First-principles data

KXe34F in P-6m2 / rev-vdW-DF2 / magnetization M 0.0 μ_B/atom
KInS2 in R-3m / r²SCAN / magnetization M 0.0 μ_B/atom
Ti3Au4C2 in P63/mmc, #194 / r²SCAN / magnetization M 0.0 μ_B/atom
barium fluorochloride in Pnma, #62 / r²SCAN / magnetization M 0.0 μ_B/atom
Ni3Pt2 in R-3m / r²SCAN / magnetization M 0.0 μ_B/atom
NiGaSi in P4/mbm / r²SCAN / magnetization M 0.0 μ_B/atom
MnTi3O8 in P-4m2, #115 / r²SCAN (remark: the magnetic order is undecided) / magnetization M 0.2 μ_B/atom
Cr2W8N11 in Cmmm, #65 / r²SCAN / magnetization M 0.0 μ_B/atom
Cd10P2O4S9F4 in P-4, #81 / r²SCAN+rVV10 / magnetization M 0.0 μ_B/atom
Ag13CuIn7Ga7O28 in P3, #143 / r²SCANh / magnetization M 0.0 μ_B/atom
MnTh2N3 in Immm, #71 / r²SCAN / magnetization M 0.0 μ_B/atom
KNaBaCu4O8 in P21/m, #11 / r²SCAN+U / magnetization M 0.0 μ_B/atom
LiTaW3Te2S6 in P63/mmc, #194 / r²SCAN / magnetization M 0.0 μ_B/atom
BaLa3Sc2Mg2Ge4H3 in P4/nmm, #129 / r²SCAN / magnetization M 0.0 μ_B/atom
Nb18Mo2O51 in C2/m, #12 / GGA-PBEsol / magnetization M 0.0 μ_B/atom
LiLuO2 in I41/amd / r²SCAN / magnetization M 0.0 μ_B/atom